DFT results

a-InGaZnO4 cooled at a rate of 270 × 10¹² K/s, O atom (bonded to 2 In and 2 Zn; 3.41 Å from the defect) at interstitial H (charge +1; as a hydroxyl; nearest metals Zn at 2.5 Å, In at 2.8 Å, In at 2.8 Å, Ga at 3.0 Å and In at 3.1 Å) by HSE06 on r2SCAN geometries (remark: such values missed their lab check; a learned potential made the glass) → quadrupole coupling C_Q of ¹⁷O 2.94 MHz